Calculated properties

| Compound | Symmetry | Theory | Remark | Result |
|---|---|---|---|---|
| ScFe6Ga6 | #71 | r2SCAN meta-GGA | - | elongation of the equilibrium morphology 1.017; Wulff shape flatness 1; area fraction of the dominant facet family in the Wulff shape 22 %; surface energy weighted by Wulff facet area fractions 1.79 J/m2; formation energy at a particle size of 5 nm -0.080 eV/atom; Wadell sphericity of the Wulff polyhedron 0.95 |
| CdZnS2 | P-4m2 | r2SCAN+rVV10 | - | elongation of the equilibrium morphology 1; Wulff shape flatness 1.01; area fraction of the dominant facet family in the Wulff shape 68 %; surface energy weighted by Wulff facet area fractions 0.62 J/m2; formation energy at a particle size of 5 nm -0.749 eV/atom; Wadell sphericity of the Wulff polyhedron 0.91 |
| V12IrGe3 | #47 | r2SCAN meta-GGA | - | elongation of the equilibrium morphology 1.01; Wulff shape flatness 1.01; surface energy weighted by Wulff facet area fractions 2.60 J/m2; formation energy at a particle size of 5 nm -0.157 eV/atom; Wadell sphericity of the Wulff polyhedron 0.97 |
| IrSi64 | #166 | r2SCAN meta-GGA | - | elongation of the equilibrium morphology 1.09; Wulff shape flatness 1; area fraction of the dominant facet family in the Wulff shape 30 %; surface energy weighted by Wulff facet area fractions 1.396 J/m2; formation energy at a particle size of 5 nm 0.248 eV/atom; Wadell sphericity of the Wulff polyhedron 0.96 |
| Na2PdF5 | #12 | r2SCAN+rVV10 | - | elongation of the equilibrium morphology 1.13; area fraction of the dominant facet family in the Wulff shape 39 % |
| Fe7Rh | #187 | r2SCAN meta-GGA | - | elongation of the equilibrium morphology 1.02; Wulff shape flatness 1; surface energy weighted by Wulff facet area fractions 1.93 J/m2; formation energy at a particle size of 5 nm 0.285 eV/atom; Wadell sphericity of the Wulff polyhedron 0.96; {0001} Wulff area fraction 0.3 % |
| AlB2-type ytterbium diboride | - | r2SCAN meta-GGA | - | elongation of the equilibrium morphology 1.13; Wulff shape flatness 1; surface energy weighted by Wulff facet area fractions 1.707 J/m2; formation energy at a particle size of 5 nm -0.335 eV/atom; Wadell sphericity of the Wulff polyhedron 0.93 |
| As2Te2Se | #166 | r2SCAN+D4 | - | elongation of the equilibrium morphology 1; Wulff shape flatness 1.81; area fraction of the dominant facet family in the Wulff shape 39 %; surface energy weighted by Wulff facet area fractions 0.22 J/m2; formation energy at a particle size of 5 nm 0.007 eV/atom; Wadell sphericity of the Wulff polyhedron 0.87 |
| Ti4VSi3 | #140 | r2SCAN+rVV10 | - | elongation of the equilibrium morphology 1; Wulff shape flatness 1.06; area fraction of the dominant facet family in the Wulff shape 31 %; surface energy weighted by Wulff facet area fractions 2.581 J/m2; formation energy at a particle size of 5 nm -0.511 eV/atom; Wadell sphericity of the Wulff polyhedron 0.98 |
| Th2CN | #166 | r2SCAN meta-GGA | - | elongation of the equilibrium morphology 1; Wulff shape flatness 1.03; surface energy weighted by Wulff facet area fractions 1.006 J/m2; formation energy at a particle size of 5 nm -0.934 eV/atom; Wadell sphericity of the Wulff polyhedron 0.83 |
| PtSe | #84 | r2SCAN+rVV10 | - | elongation of the equilibrium morphology 1.06; Wulff shape flatness 1; area fraction of the dominant facet family in the Wulff shape 26 %; surface energy weighted by Wulff facet area fractions 1.19 J/m2; formation energy at a particle size of 5 nm -0.175 eV/atom; Wadell sphericity of the Wulff polyhedron 0.96 |
| AcIr2Al2 | #129 | r2SCAN meta-GGA | - | elongation of the equilibrium morphology 1; Wulff shape flatness 1.07; area fraction of the dominant facet family in the Wulff shape 35 %; surface energy weighted by Wulff facet area fractions 1.47 J/m2; formation energy at a particle size of 5 nm -0.696 eV/atom; Wadell sphericity of the Wulff polyhedron 0.96 |
| MgTi4N5 | #71 | r2SCAN meta-GGA | - | elongation of the equilibrium morphology 1.02; Wulff shape flatness 1; surface energy weighted by Wulff facet area fractions 1.406 J/m2; formation energy at a particle size of 5 nm -1.677 eV/atom; Wadell sphericity of the Wulff polyhedron 0.81 |
| Rb2PtAs2 | #63 | r2SCAN+rVV10 | - | elongation of the equilibrium morphology 1.988; Wulff shape flatness 1.04; area fraction of the dominant facet family in the Wulff shape 38 %; surface energy weighted by Wulff facet area fractions 0.40 J/m2; formation energy at a particle size of 5 nm -0.495 eV/atom; Wadell sphericity of the Wulff polyhedron 0.86 |
| Cs3In2Br7 | I4/mmm | r2SCAN meta-GGA | - | elongation of the equilibrium morphology 1; Wulff shape flatness 1.03; Wadell sphericity of the Wulff polyhedron 0.94; {001} Wulff area fraction 15.2 % |
| ordered Ge0.5Si0.5O2 | #152 | r2SCAN meta-GGA | with most of the surface rearranged | elongation of the equilibrium morphology 1; Wulff shape flatness 1.096; surface energy weighted by Wulff facet area fractions 1.02 J/m2; formation energy at a particle size of 5 nm -2.255 eV/atom |